formula	symmetry	system	functional	remark	result
WNb2Pt	Amm2	with the lattice vectors of WMo2Pt	DFT (r2SCAN)	-	mean NN distance 2.667 angstrom; mean distance d_avg of the 12 nearest atoms from the Nb site 2.812 angstrom
UO3	P212121	-	DFT (r2SCAN)	doubtful: two programs disagree under PBEsol	mean NN distance 1.934 angstrom; shortest center-to-vertex distance in the U coordination polyhedron 1.839 angstrom; maximum first-shell bond length around uranium 1.864 angstrom
CsCoS2	Immm	-2.25% biaxial strain parallel to (100), zero out-of-plane strain	DFT (r2SCAN)	-	mean NN distance 2.518 angstrom; shortest center-to-vertex distance in the Co coordination polyhedron 2.203 angstrom; maximum first-shell bond length around cobalt 2.214 angstrom
ScAl2Ga2N5	I-4m2	+1% biaxial strain parallel to (001), zero out-of-plane strain	hybrid DFT (HSE06)	-	mean NN distance 1.950 angstrom; shortest center-to-vertex distance in the Sc coordination polyhedron 2.080 angstrom; maximum first-shell bond length around scandium 2.080 angstrom
Y2AgGe6	Amm2	with the lattice vectors of Y2CuGe6	DFT (r2SCAN)	-	mean NN distance 2.550 angstrom; mean distance d_avg of the 5 nearest atoms from the Ag site 2.491 angstrom
Mo2Al3	I4/mmm	on the lattice of Fe2Al3	DFT (r2SCAN)	-	mean NN distance 2.499 angstrom; mean distance d_avg of the 8 nearest atoms from the Mo site 2.509 angstrom
Y3CuSe6	P-1	uniaxial strain ∥ [001]: +3%, transverse dimensions constant	DFT (r2SCAN)	-	mean NN distance 2.640 angstrom; shortest center-to-vertex distance in the Y coordination polyhedron 2.856 angstrom; maximum first-shell bond length around yttrium 3.067 angstrom
rutile VO2	P42/mnm	AFM ↑↑↓↓	DFT (PBEsol)	-	mean NN distance 1.907 angstrom